Simulation summary

crystal; symmetry; system; measured; theory; remark; theoretical band gap E_g [eV]
Ti₂Ta₃Si₄; P2₁/c; -; -; r²SCAN+SOC; -; 0.0
Hf₂TiS₂Se₄; C2/m; freestanding sheet, 2 layers; -; r²SCAN-L; -; 0.4
KIn₂ClBr₂; I4/mmm; (110) slab, 9.6 Å film; -; hybrid DFT (HSE06); -; 2.6
B₂Al₃N₅; Imm2; -; -; hybrid DFT (HSE06); -; 4.3
LaBiO₂Se; P2₁/m; (010) slab, 6.1 Å film; -; HSEsol+SOC; -; 2.6
Mg₂Si; P4/nmm; -; Mg2Si (antifluorite, Fm-3m): band gap 0.77 eV (0 K); hybrid DFT (HSE06); -; 0.0
PbFe2HfO6; Pmn21; (010) surface, 11.1 Å film; -; DFT (PBEsol); not the ground state; 0.0
Mg4NbSbAs6; Cm; -; -; LAK; -; 0.4